Task: estimate the B2GP-PLYP-D3(BJ)//ωB97X-D3(BJ) result for the gas-phase ion-pair formation e⁻ + CoCp(NMe3) → CoCp⁻ + NMe3⁺ + e⁻ (remark: not checked against measurements; a structure keeps a stray imaginary mode).
Answer: thermochemical threshold energy at 0 K 8.44 eV

Task: estimate the PBEsol on HSE06 geometries result for Ta incorporated on the Si sublattice in 4H-CSi (4H polytype, charge 0, spin 1/2, on the quasi-cubic site of Si, about C1 symmetry, nucleus: Si with 4 C at 1.87 to 1.91 Å, 2.99 Å from the atom with the most spin) (remark: not fully relaxed).
Answer: net spin on the atom (in its Voronoi cell) 0.024 electrons

Task: estimate the optB88-vdW//rev-vdW-DF2 result for the decomposition of adsorbed SiH2Cl2 to adsorbed SiH2Cl and adsorbed Cl on silicon-terminated NbSi2(10-12) with 13.7 preadsorbed silicon atoms per square nanometer (1.53 nm² of surface per periodic cell) (remark: the same calculation in rev-vdW-DF2 missed its lab check on clean surfaces' barriers; the layer has a lower arrangement that the search missed; it binds differently on the clean surface).
Answer: energy of the transition state less that on the clean surface, both relative to the gas 0.65 eV

Q: What does ωB97M-V/C-PCM//B3LYP-D4 give for the cleavage of the Ge–Si bond by aqueous OH⁻ in the GeH2F-SiH3 cluster model of SiGe (3 additional explicit water molecules, 1 M etchant, associative mechanism) (remark: this method missed its lab check; the change with temperature is unreliable; ωB97M-V's barriers for Ge and SiGe are far above those from measured etch rates)?
A: The log10 of the Eyring rate per bond in s⁻¹ (80 °C, 1 mol/L of etchant) is -0.7.

Q: What does r2SCAN+rVV10 give for a surface N atom (bonded to 5 Ti, and to Ga of the adsorbate; level with the adsorbate-free surface's top heavy atom) beside the adsorbed product of the step GaEt3 → GaEt2* + Et* on bare TiN(100) surface (adsorbed at an areal density of 0.86/nm²) (remark: the product may have lower forms)?
A: The shortest bond length N-Ti is 2.13 Å, the longest bond length N-Ti is 2.25 Å and the bond length N-Ga (to the adsorbate) is 2.17 Å.

Q: What does optB88-vdW//rev-vdW-DF2 give for the reaction AlClI* → AlCl* + I* on Al-terminated D023-ZrAl3(110) (remark: the same calculation in rev-vdW-DF2 missed its lab check)?
A: The activation barrier from the adsorbed reactant is 0.13 eV.

Q: What does HSE06 give for a defect pair of Ge incorporated on the Al sublattice and Mg incorporated on the Al sublattice in corundum (Al2O3) (-1 charge state, S = 1/2, symmetry close to C3) (remark: this charge is never the stable one)?
A: The net spin on all the Al atoms is 0.02 electrons, the net spin on all the Ge atoms is 0.40 electrons, the net spin on all the Mg atoms is 0.00 electrons and the net spin on all the O atoms is 0.58 electrons.

Q: What does ωB97M-V//ωB97X-D3(BJ) give for the gas-phase reaction BI2CH3 + HI → BI3 + CH4?
A: The reaction enthalpy at 298 K is -33.7 kJ/mol, the Gibbs energy of reaction at 100 °C and 1 bar is -24.3 kJ/mol, the Gibbs energy of reaction at 200 °C and 1 bar is -21.7 kJ/mol, the Gibbs energy of reaction at 300 °C and 1 bar is -18.9 kJ/mol and the Gibbs energy of reaction at 400 °C and 1 bar is -16.0 kJ/mol.

Task: estimate the ωB97M-V//ωB97X-D3(BJ) result for the gas-phase abstraction TaH3Cp2 + CH3 → TaH2Cp2 + CH4 (remark: this method missed its lab check on transition metals' reaction enthalpies; strong spin-orbit coupling is left out).
Answer: reaction enthalpy at 298 K -179.7 kJ/mol, Gibbs energy of reaction at 100 °C and 1 bar -179.0 kJ/mol, Gibbs energy of reaction at 200 °C and 1 bar -178.4 kJ/mol, Gibbs energy of reaction at 300 °C and 1 bar -177.6 kJ/mol and Gibbs energy of reaction at 400 °C and 1 bar -176.6 kJ/mol

Q: What does PBEsol give for a 5-atom Fe cluster on bare β-Si3N4(0001) (unreacted adsorbed state) (remark: the same calculation in r2SCAN+rVV10 missed its lab check; an atom lies within the surface; the surface is metastable, as it has a lower form)?
A: The energy of the heaped or upright form less the flat-lying form is 0.04 eV.

Q: What does optB88-vdW//rev-vdW-DF2 give for SiH2Cl2* → SiHCl2* + H* on Ta-precovered, Si-terminated TaSi2(10-12) (17.7 Ta/nm²) (1.53 nm² of surface per periodic cell) (remark: the same calculation in rev-vdW-DF2 missed its lab check on clean surfaces' barriers; the surface itself rearranges; an adsorbed state may be short-lived; it may split as it lands; the layer has a lower arrangement that the search missed; the barrier may be far too high, as the path may not begin at the reactant's lowest pose; the saddle is mainly another motion than the bond's breaking; further bonds break past the saddle)?
A: The activation barrier from the adsorbed reactant is 2.65 eV.

Q: What does RPBE on r2SCAN geometries give for La migration by the vacancy mechanism in Ni2Al3 (space group P-3m1) (on Al's site, paired with a vacancy of Al, rich limits set by the pure elements or spontaneous vacancies, ignoring other compounds) (remark: the same calculation in r2SCAN missed its lab check; diffusion in real samples may be far faster)?
A: The activation energy of diffusion with equilibrium vacancies (Ni-rich) is 1.51 eV and the activation energy of diffusion with equilibrium vacancies (Al-rich) is 2.50 eV.

Task: estimate the r2SCAN on HSE06 geometries result for a defect pair of F incorporated on the O sublattice and La incorporated on the Hf sublattice in ferroelectric orthorhombic HfO2 (charge -1, spin 1/2, on the O site with 3 Hf at a mean 2.10 Å, about C1 symmetry, nucleus: F with 2 Hf at 2.15 to 2.17 Å and 1 La at 2.47 Å, part of the defect, 2.15 Å from the atom with the most spin) (remark: this charge is never the stable one; the electron may be partly the host's own).
Answer: net spin on the atom (in its Voronoi cell) 0.007 electrons

Task: estimate the HSE06 on r2SCAN+rVV10 geometries result for wurtzite AlN with Be on 25% of the cation sites and Hf on 25% of the cation sites (stress-free, one quasi-random Al24Be12Hf12N48 cell, lowest unconstrained path found for polarization reversal in 48 formula units) (remark: not checked against measurements).
Answer: switching barrier 48.1 meV per formula unit

Q: What does ωB97X-D3(BJ) give for the vapor-phase conversion of ZrH3F and SiH4 into ZrH4 and SiH3F by exchange of ligands?
A: The Zr-F distance (reacting bond in the first reactant) is 1.88 Å, the Zr-F Mayer bond order (reacting bond in the first reactant) is 0.99, the Hirshfeld charge on the Zr in the first reactant is 0.79 e, the Si-H distance (reacting bond in the second reactant) is 1.48 Å, the Si-H Mayer bond order (reacting bond in the second reactant) is 0.96 and the Hirshfeld charge on the Si in the second reactant is 0.29 e.

Q: What does PBE0-D3(BJ)/SMD//B3LYP-D4 give for wet-etch cleavage of the Hf–O bond of Hf(OH)3–OAl(OH)2(H2O) (doped/mixed HfO2 cluster model) by H2O2(aq), O–O preserved (3 extra explicit H2O, [etchant] = 1 M, incoming ligand coordinates to the metal first) (remark: this method missed its lab check; includes the metal's uptake of water; the metal may hold too few waters; forms with a further bridge, which can be much lower, were left out)?
A: The Gibbs energy of the product complex relative to the separated reactants (25 °C) is -66.9 kJ/mol.

Task: estimate the binary-encounter-Bethe (BEB) theory on G0W0 levels//ωB97X-D3(BJ) result for gaseous SnCl2(OH)2 (name: dichlorodihydroxotin) (remark: not checked against measurements).
Answer: electron energy at the peak of the ionization cross section 77 eV

Q: What does r2SCAN give for Si diffusion along the coherent interface of W(001) with TiN(001) (coincidence-site match of 1:1 surface cells, θ = 0°, TiN strain 5.9%, 5.9%) (remark: this method missed its lab check; an idealized interface)?
A: The migration barrier of the pair of substitutional Si and a vacancy on W sites (along [010]) is 2.72 eV and the migration barrier of the pair of substitutional Si and a vacancy on W sites (along [-100]) is 2.72 eV.

Q: What does LDA give for rutile TiO2 with 1 Zn for Ti and 1 interstitial Zn in 16 formula units (lowest arrangement found, stress-free, space group Cm, the ideal rutile cell's axes a ≤ b, single domain at 0 K and fixed strain) (remark: the same calculation in r2SCAN+rVV10 missed its lab check; the rutile cell can't hold a distortion that may lower it; undoped rutile TiO2 comes out much too soft)?
A: The mean static permittivity is 116, the static permittivity along a is 94.8, the static permittivity along b is 103 and the static permittivity along c is 151.

Q: What does r2SCAN give for an O atom (bonded to 2 In and 1 Ga; 3.34 Å from the defect) at an O vacancy (charge +2; the missing O was bonded to 2 In and 1 Ga; nearest metals In at 2.2 Å, In at 2.2 Å, Ga at 2.9 Å, In at 3.1 Å and Ga at 3.2 Å) in amorphous In-Ga oxide (In:Ga = 2:1) (remark: such values missed their lab check; a learned potential made the glass)?
A: The quadrupole coupling C_Q of ¹⁷O is 3.26 MHz and the field-gradient asymmetry η is 0.31.

Q: What does PBEsol give for W on Al's site in AlSb (space group F-43m) (charge +1, 2 unpaired electrons)?
A: The distance from W to Sb (the 4 nearest Sb) is 2.64 Å and the stretching force constant between W and Sb (the 4 nearest Sb) is 8.5 eV/Å².

Q: What does PBEsol give for a single Ag adatom on α-cristobalite SiO2(101) with 2.4 OSiMe3 and 2.4 OH per nm² (unreacted with the surface) (remark: the same calculation in r2SCAN+rVV10 missed its lab check; an atom lies within the surface)?
A: The binding energy against the free atom (positive if bound) is 0.22 eV.

Task: estimate the r2SCAN result for an additional molybdenum atom in the amorphous TiSi2O6 matrix (in the +3 charge state, mean over the most stable site of each cell) (remark: a learned potential made the glass).
Answer: Bader charge of Mo 1.99 e and net spin moment 3 μB

Task: estimate the rev-vdW-DF2 result for an isolated Sn adatom on Cl-passivated Si(111) with one Cl per top-layer Si atom (remark: the same calculation in r2SCAN+rVV10 missed its lab check on barriers; the adatom is metastable, as it's lower once it enters or rearranges the surface).
Answer: hopping diffusion barrier in the easiest direction 0.520 eV